DFT results

1. Ta<sub>3</sub>MoN<sub>2</sub> (#156), -1.5% (0001) biaxial strain: r2SCAN meta-GGA calculated band gap 0.00 eV